{"compound": "pristine RuAl (110) facet", "system": "surface Ru atom (bonded to 6 Al and 4 Ru, and to 2 C of the adsorbate; 0.2 Å above the adsorbate-free surface's top heavy atom; one of 2 alike) beside intact adsorbed hexafluorobutadiene, at a coverage of 1.00/nm²", "method": "RPBE ΔSCF on r2SCAN+rVV10 geometries", "remark": "its lab check passed, but had no case like this; at best metastable, as a reacted form is lower", "ΔEB(Ru 3d5/2) relative to the substrate line [eV]": 0.42}